Simulation summary

Au (Fm-3m), substitutional Mo atom | PBEsol on r2SCAN geometries | local magnetic moment on Mo 1.16 μ_B